Simulation summary

| Crystal | Space group | Theory | Remark | Enthalpy of formation [eV atom⁻¹] |
|---|---|---|---|---|
| ordered VTa0.5Nb0.5N2 | P3m1 | SevenNet-l3i5 (machine-learned potential) | - | -0.89 |
| Al5NAs4 | Imm2 | PBEsol | - | -0.48 |
| MgGa2O3Se | P1 | SevenNet-l3i5 (machine-learned potential) | - | -1.69 |
| ZrTiC | C2/m | PET-OMAD-S (machine-learned potential) | doubtful: this method may have relaxed the cell to another structure than the given one | -0.68 |